Calculated properties

Calculations on the nitrogen-phosphorus pair (N_P–P_In) in zinc-blende InP [F-43m] (charge 0, C3v symmetry, local vibrational mode: the highest of 7 found about its light atoms, 2-fold degenerate) with DFT (r2SCAN) (remark: further local modes may be missing) yield an isotope shift of the harmonic wavenumber (¹⁵N in place of ¹⁴N at the defect's N) of -18.7 cm-1.
Calculations on free-standing ML MoSi2N4 with C incorporated on an interior N lattice site with rev-vdW-DF2 (remark: a shallow level, mostly set by the cell's size; depends on the cell's size; such values missed their lab check) yield a transition level above valence band (0/-1) of 0.41 eV, a transition level below conduction band (0/-1) of 1.35 eV and a transition level relative to the vacuum level (0/-1) of -5.17 eV.
Calculations on Ca on Al's site next to Si on Al's site in wurtzite AlN [P63mc] (in its lowest form at each charge) with hybrid DFT (HSE06) (remark: the spin is unsure; the pair may not be bound; a charge isn't stable at this strain; not checked against measurements) yield a transition level above the valence band top at +2% biaxial strain in the (001) plane (+2/+1) of -0.122 eV.
Calculations on a Si dangling bond (backed by three Si, a centre of the Pb family) with added O near the interface of SiO2/Si(001) (model 3) (distance from interface 1 into the Si: 0.9 Å) with hybrid DFT (HSE06) (remark: one site in one model; the passivant also bonds to other atoms) yield a net spin moment (charge state +1) of 0.00 μB, a length of the O atom's shortest bond, to Si (charge state +1) of 1.631 Å and an intrinsic atomic orbital (IAO) charge of the O atom (charge state +1) of -0.87 e.
With r2SCAN+rVV10//rev-vdW-DF2, we obtain for the elementary step SiH2I2* → SiH2I* + I* on CoSi(100) (Co/Si termination, CO precoverage 3.4 nm⁻²) (lateral cell area: 1.17 nm²) (remark: the same calculation in rev-vdW-DF2 missed its lab check on clean surfaces' barriers; an adsorbed state may be short-lived; the slab's lower magnetic state isn't used) an activation barrier from the adsorbed reactant of 0.47 eV.
Calculations on P bound to the C vacancy in AlCTi2 [P6_3/mmc] (P coordinated by 6 Ti) with DFT (r2SCAN) (remark: rough, from a coarse k-mesh) yield a relaxation volume of 8.6 Å³.
With ωB97M-V//r2SCAN+rVV10, we obtain for AlEt3 adsorbed on bare monoclinic HfO2(001) (coverage 0.95 per nm², intact) (remark: not checked against measurements; counts from the monomer, though the vapour can be largely dimers; the surface is metastable, as it has a lower form; at best metastable, as a reacted form is lower in r2SCAN+rVV10) an adsorption energy (negative if bound) of -2.74 eV.
Calculations on Zn2SnO4 (P4122) with 12.5% of the Sn sites occupied by Sb (1.5×10²¹ cm⁻³) (periodic dopants in charge state q = 0, undoped lattice parameters from r2SCAN, w/o SOC) with TASK on r2SCAN geometries (remark: the same calculation in HSE06 missed its lab check) yield a computed change in the band gap (undoped host with as many electrons in jellium) of -0.055 eV, a rise of the absorption edge (undoped host with as many electrons in jellium) of 1.244 eV, an optical effective mass (undoped host with as many electrons in jellium) of 0.481 m_e and a unscreened plasma energy (undoped host with as many electrons in jellium) of 2.10 eV.
Calculations on the acac-release step SiHOC(CH3)(CHC(CH3)(O))* ⟶ acac* + SiH* at the Ru(10-11) surface (acac: acetylacetonate) with optB88-vdW//rev-vdW-DF2 (remark: the same calculation in rev-vdW-DF2 missed its lab check) yield an activation barrier from the adsorbed reactant of 0.51 eV.
With RPBE, we obtain for AlCo [Pm-3m] (strained along the (110) plane normal, no lateral cell relaxation) a true tensile stress (at 1.2% tensile strain) of 3.81 GPa, a true tensile stress (at 3% tensile strain) of 8.95 GPa, a true tensile stress (at 6% tensile strain) of 16.1 GPa, a true tensile stress (at 9% tensile strain) of 21.7 GPa and a true tensile stress (at 12% tensile strain) of 25.8 GPa.
With rev-vdW-DF2//r2SCAN+rVV10, we obtain for the reaction Sc* + en(g) → Sc(en)* (en = ethylenediamine) at a top Sc atom (originally bonded to 5 F) on ScF3(100) slab at its fivefold-coordinated site (A = 1.62 nm² per surface cell) (remark: not checked against measurements; includes a rearrangement of the surface) a reaction energy of the ligand's uptake of -2.26 eV.
Calculations on the removal of one surface atom as SiF4(g) on restructured surface of fluorine-containing amorphous SiO2 following uptake of 4.1 HF per nm² (A = 1.45 nm² per surface cell) with rev-vdW-DF2//r2SCAN+rVV10 (remark: not checked against measurements; a rebuilt layer, which a real surface needn't reach; an upper bound; one patch of a glass that a learned potential made) yield a removal energy (at the easiest site found, with any ligands taken from the surface) of 1.74 eV.
With rev-vdW-DF2, we obtain for the reaction Rh(C2H4)2(Cp)* → Rh(cyclo[CCHCHCHCH])(C2H4)2* + H* on Rh(211) precovered with 7.9 NH per nm² (lateral cell area: 1.78 nm²) a C-H distance in the transition state (breaking bond) of 1.62 Å, a magnitude of the transition state's imaginary frequency (rigid slab) of 841 cm-1, a net Bader charge on the adsorbate in the transition state of -0.17 e and a zero-point correction to the forward barrier of -0.15 eV.
Calculations on the recoil ejection of SiO2 from the surface of Si0.5Ge0.5(100)-(2×1) with one H on each dimer atom, then O added at 3.3 per nm² (16.15 eV recoil along the outward surface normal applied to SiO2 as a unit, bridging ligands included, 1 Si-Ge, 1 Si-O and 2 O-Si surface bonds, Si 2.69 Å beneath the topmost atom, 1.22 nm² supercell, T = 0 K, single MD trajectory, fragment taken as the kicked atoms with any ligands carried along, less any that detached) with r2SCAN molecular dynamics yield a kinetic energy of the departing fragment along the normal (at 7.64 fs) of 13.16 eV, a kinetic energy of the departing fragment along the normal (at 16.3 fs) of 9.35 eV, a kinetic energy of the departing fragment along the normal (at 25.28 fs) of 6.97 eV, a kinetic energy of the departing fragment along the normal (at 37.28 fs) of 4.84 eV, a kinetic energy of the departing fragment along the normal (at 50.78 fs) of 3.72 eV and a kinetic energy of the departing fragment along the normal (at 65.63 fs) of 3.06 eV.
Calculations on the etch step (*Si)3CH + I(g) → (*Si)3C• + HI(g) (I• taking H) on 4H-SiC(000-1):H (1 ML, one H per top C atom) (A = 0.98 nm² per surface cell) with r2SCAN+rVV10 (remark: not checked against measurements; on the hexagonally stacked one of this polytype's two terraces; the gas has taken charge in one state, which semilocal DFT tends to put too low; without the halogen atom's spin-orbit coupling) yield an adsorption energy before reaction (negative if bound) of -0.69 eV.
With HSE06 ΔSCF on r2SCAN geometries, we obtain for a hydroxyl's O at interstitial H (charge +1) in non-crystalline In-Ga oxide of metal composition In:Ga = 2:1 (remark: a learned potential made the glass; without the cell's charged background, about 0.2 eV higher per unit of positive charge; some sites include a lasting rearrangement of the glass) a core-level O 1s binding-energy shift (relative to its element's mean in the defect-free film, mean over 33 sites) of 1.45 eV, a core-level O 1s binding-energy shift (relative to its element's mean in the defect-free film, lowest of 33 sites) of 0.82 eV, a core-level O 1s binding-energy shift (relative to its element's mean in the defect-free film, highest of 33 sites) of 2.09 eV, a core-level O 1s binding-energy shift (relative to its element's mean in the defect-free film, mean over the 7 sites where it's bonded to 2 In) of 1.18 eV, a core-level O 1s binding-energy shift (relative to its element's mean in the defect-free film, mean over the 4 sites where it's bonded to 2 In and 1 Ga) of 1.70 eV and a core-level O 1s binding-energy shift (relative to its element's mean in the defect-free film, mean over the 11 sites where it's bonded to 3 In) of 1.41 eV.
With HISS, we obtain for near-interface N_O in an a-Al2O3/a-InGaZn4O7 stack (at a depth of 2.2 Å in amorphous InGaZn4O7 from interface 1, 4-fold coordinated by Zn) (remark: one site in one model; includes a wider rearrangement of the stack; not converged with the cell's size; the same calculation in HSE06 missed its lab check) an effective correlation energy U (charge +4) of 0.94 eV, an effective correlation energy U (charge +3) of -0.91 eV, an effective correlation energy U (charge +2) of 1.07 eV and an effective correlation energy U (charge +1) of -1.42 eV.
Calculations on vacancy-assisted niobium migration in Al3Ni2 [P-3m1] (Al-site substitutional–vacancy pair, vacancy also on the Al site) with DFT (r2SCAN) (remark: this method missed its lab check; a structure wasn't relaxed in its final electronic state; an upper bound) yield an activation energy of diffusion at a fixed vacancy concentration of 0.59 eV.
Calculations on an O atom (bonded to 4 In; 3.35 Å from the defect) at an O vacancy (charge +2; the missing O was bonded to 3 In; nearest metals In at 2.5 Å, In at 2.6 Å, In at 2.6 Å, In at 3.4 Å and In at 3.4 Å) in non-crystalline In-Zn oxide of metal composition In:Zn = 5:1 with DFT (r2SCAN) (remark: such values missed their lab check; a learned potential made the glass) yield a quadrupole coupling C_Q of ¹⁷O of -2.82 MHz and a field-gradient asymmetry η of 0.25.
With LAK on r2SCAN geometries, we obtain for an O atom (of a hydroxyl; neighbours Ga at 1.89 Å (which has 5 O), Ga at 1.90 Å (4 O); H at 1.002 Å; 1.0 Å from the defect) at interstitial H (charge -1; as a hydroxyl; nearest metals Ga at 2.3 Å, Ga at 2.4 Å, Ga at 2.6 Å, Ga at 2.7 Å and Ga at 2.8 Å) in amorphous InGaZnO_x (In/Ga/Zn molar ratio 1/4/1) (remark: such values missed their lab check; a learned potential made the glass; metals trap two of the electrons, and in HSE06 such forms are almost never as stable as charge +1; includes a lasting rearrangement of the glass) a quadrupole coupling C_Q of ¹⁷O of 5.66 MHz and a field-gradient asymmetry η of 0.58.
Calculations on near-interface Ga_Hf in an a-HfO2/a-InGa3Zn2O8 stack (at a depth of 0.8 Å in amorphous HfO2 from interface 2, 6-fold coordinated by O) with hybrid DFT (HSE06) (remark: one site in one model; involves a charge at which the stack's own anions bond to each other; this method missed its lab check) yield an effective correlation energy U (charge 0) of -1.05 eV.
With RPBE-D3(0) on r2SCAN+rVV10 geometries, we obtain for single F atom on free-standing 1L h-BN with a 5-7-7-5 Stone–Wales defect (site reached on arriving from above, the relaxed defect's two sides being inequivalent and one designated upper) (remark: the atom heals the defect) a net spin moment of 1 μB.
With transition-state theory on PBEsol with r2SCAN+rVV10's prefactor, we obtain for a Nb adatom on Ta(110) (remark: the same calculation in r2SCAN+rVV10 missed its lab check on barriers; functionals disagree on its spin) a rate per path of hopping in the easiest direction (25 °C) of 78000 s⁻¹, a rate per path of hopping in the easiest direction (100 °C) of 2.5e+06 s⁻¹, a rate per path of hopping in the easiest direction (250 °C) of 1.3e+08 s⁻¹ and a rate per path of hopping in the easiest direction (400 °C) of 1.2e+09 s⁻¹.
Calculations on interstitial N in monoclinic ZrO2 [P21/c] (net spin 0 μB at charge +5 and 1 μB at charge +4, in a metastable form at charge +5) with DD-r2SCAN (remark: a lower electronic state was found; one charge is never the lowest (negative U); an unsure charge correction; the host also self-traps holes; such values missed their lab check) yield a vertical photoionization energy (hole release from charge +5) of 2.24 eV.
Calculations on the selenium-tellurium pair (Se_Si–Te_Si) in diamond cubic Si (charge +1, spin 1/2, about C3v symmetry, nucleus: Si with 4 Si at 2.34 to 2.36 Å, 5.79 Å from the atom with the most spin, mean of 3 alike) with hybrid DFT (HSE06) (remark: probably depends on the cell's size; sensitive to the k-mesh; the isotropic part lacks core polarization) yield an isotropic ²⁹Si hyperfine coupling a of -15.4 MHz and an axial ²⁹Si hyperfine coupling b (A∥ = a + 2b) of -0.40 MHz.
With DD-PBE0 on HSE06 geometries, we obtain for the carbon-oxygen pair (C_B–O_N) in c-BN (Q = -1, S = 1/2, point group ~Cs) a net spin on all the B atoms of 0.10 electrons, a net spin on all the C atoms of 0.66 electrons, a net spin on all the N atoms of 0.18 electrons and a net spin on all the O atoms of 0.06 electrons.
With r2SCAN-D4/SMD//B3LYP-D4, we obtain for wet-chemical oxidation of the Ge-H bond in Ge(GeH3)(OH)2-H (cluster model for Ge) with an aqueous H2O2 solution (3 additional explicit water molecules, 1 M etchant, single-step oxidation, alternative to the lowest pathway found) (remark: this method missed its lab check; ωB97M-V's barriers for Ge and SiGe are far above those from measured etch rates) a Gibbs energy barrier at 25 °C (largest rise from the reactants or any minimum reached first) of 82.2 kJ/mol.
With G0W0@ωB97X-D3(BJ)//ωB97X-D3(BJ), we obtain for gaseous WCl5(OtBu) (name: (tert-butoxo)pentachlorotungsten) (remark: not checked against measurements) a binding energy of occupied level 19 (counted from the highest, with levels of like energy grouped) of 24.6 eV, a binding energy of occupied level 20 (counted from the highest, with levels of like energy grouped) of 25.6 eV, a binding energy of occupied level 21 (counted from the highest, with levels of like energy grouped) of 25.7 eV and a binding energy of occupied level 22 (counted from the highest, with levels of like energy grouped) of 32.0 eV.
Calculations on RuCp2 adsorbed on amorphous Si3N4 with 4.3 F and 4.3 NH per nm² (coverage 0.86 × 10¹⁴ cm⁻², molecular state) with r2SCAN+rVV10 (remark: one small patch, and a learned potential made the glass; the surface is metastable, as it has a lower form) yield a shortest nonbonded distance from adsorbate Ru to surface H of 2.76 Å.
Calculations on NH2NH adsorbed on Mo(110) precovered with 1.1 PhMe per nm² (1.75 nm² cell) with RPBE//rev-vdW-DF2 (remark: the same calculation in rev-vdW-DF2 missed its lab check on clean surfaces) yield a formation energy (against NH3(g) and H2(g)) of 0.66 eV.
With B3LYP-D4/C-PCM, we obtain for the second transition state in the aqueous cleavage of the Si-O bond of Si(OH)3-OAl(OH)2(H2O) (a cluster model of a silicate of Al) by water (helped by H3PO4) (3 further explicit waters, etchant at 1 mol/L, associative path; at this point: H transfer) a magnitude of the imaginary frequency of 265 cm-1.
Calculations on the gas-phase dissociation Ni(OH)(dmap)⁺ → Ni(OH)⁺ + dmap (dmap: 1-dimethylamino-2-propoxo) with ωB97M-V//ωB97X-D3(BJ) (remark: not checked against measurements) yield a dissociation energy at 0 K of 4.67 eV.